Calculated properties

Within hybrid DFT (HSE06), the neutral Y vacancy (Vac_Y) in Y6VO12 (space group R-3) (38-atom simulation cell) is found to have a density of states within about 0.4 eV of the Fermi level of 0.003 states/eV per atom, a net spin moment of the cell of 5 μB and a largest spin moment on one atom of 0.791 μB. WAg (100) (space group Cmme) (t_film = 7.9 Å) was studied in hybrid DFT (HSE06), where its calculated band gap equals 0.0 eV. Within hybrid DFT (HSE06), neutral O at an interstitial site (O_i) in Mo5RuAgAl (space group Pmm2) (32-atom simulation cell) is found to have a density of states within about 0.4 eV of the Fermi level of 0.422 states/eV per atom. Co2PtNi (100) (space group I4/mmm) (t_film = 3.6 Å) was studied in EAM (force field), where its surface energy equals 2.5 J/m2.